r2SCAN run on Ga5N4Sb in Imm2, on the lattice of Ga5N4As finished: D(E) averaged from about 0.2 eV below to about 0.2 eV above EF = 0.102 states/eV per atom
r²SCAN+D3(BJ) run on D022 NbAl3 in I4/mmm, -0.8% biaxial strain in the (110) plane finished: D(E) averaged from about 0.2 eV below to about 0.2 eV above EF = 0.142 states/eV per atom, E(ε) − E(0) = 2.350 meV atom⁻¹, avg. in-plane stress (+ = tension) = -3.063 GPa
OFR2 run on Pt2CuAu in I4/mmm finished: D(E) averaged from about 0.2 eV below to about 0.2 eV above EF = 0.854 states/eV per atom, Fermi-surface average of vF = 3.837 10⁵ m/s
r²SCAN+SOC run on MoRh6Si in P4/mmm finished: D(E) averaged from about 0.2 eV below to about 0.2 eV above EF = 0.609 states/eV per atom